DFT results

| Formula | Space group | Method | Result |
|---|---|---|---|
| La3AlSi2 | #62 | r²SCAN | worst-axis ρ_0λ 84.5 ×10⁻¹⁶ Ω m² |
| C4H14N2O16Se6Zn2 | #2 | r²SCAN+rVV10 | effective mass of holes at 6° to the b-axis 3.2 m₀; effective hole mass along a direction tilted 18° from the normal to the b–c plane 8.8 m₀ |